Calculations on Cd6Co2Ni3Rh [Immm] with HSE06 yield a total magnetic moment per atom of 0.38 μB per atom.